When Ta4ReWCr2 in Pmm2 is calculated with LDA (remark: doubtful: it includes the strain energy of another functional's geometry), the ΔHf is -0.11 eV/atom.
When a sheet of Mn2SSe2 is calculated with rVV10, the workfunction is 5.38 eV.
When Pd4La2Sb2AsP in P21/m (m/n superlattice, m = 2, n = 2) is calculated with GGA-PBEsol, the ΔHf is -0.99 eV/atom.
When MgCaEuPAs in Cmc21 is calculated with GGA-PBEsol, the mean density of states in a window of roughly ±0.4 eV centred on EF is 1.592 states/eV per atom, the spin polarization P close to the Fermi level is 97.90 % and the largest local spin magnetic moment μ_spin is 6.582 Bohr magnetons.
When ZnMgC in P4/nmm (m/n superlattice, m = 3, n = 3) is calculated with TM, the median optical excitation energy is 4.152 eV.
We ran GGA-PBEsol on Fe3Mn3Ge2 in Pmmm (m/n superlattice, m = 1, n = 1) (remark: doubtful) and found that its ΔHf is -0.13 eV/atom.
When SiGeSe2S2 in P1 (1 + 1 superlattice) is calculated with vdW-DF-C09 (remark: doubtful), the hole effective mass (harmonic mean over directions) is 0.636 m_0.
We ran r²SCAN+D3(BJ) on a 2D form of InSb2Se (parallel bilayer, Sb-on-In stacking) and found that its a-axis length is 4.055 Å, its average nearest-neighbor distance is 2.779 Å, its thickness between the outermost atoms is 13.37 Å and its distance between the centres of the two layers is 8.107 Å.
When dizirconium carbide in P-3m1 is calculated with PBEsol+SOC, the mean density of states in a window of roughly ±0.4 eV centred on EF is 0.849 states/eV per atom.
When Rh2IrCoMo2Ta2 in Pmmm (m/n superlattice, m = 2, n = 2) is calculated with v2-sregTM, the mean density of states in a window of roughly ±0.4 eV centred on EF is 0.836 states/eV per atom.
When Zr8NiPtGa2 in P422 is calculated with r²SCAN, the ΔHf is -0.54 eV/atom.
When GaOs4 in I4/m is calculated with optPBE-vdW, the atomic volume is 14.6 Å3/atom.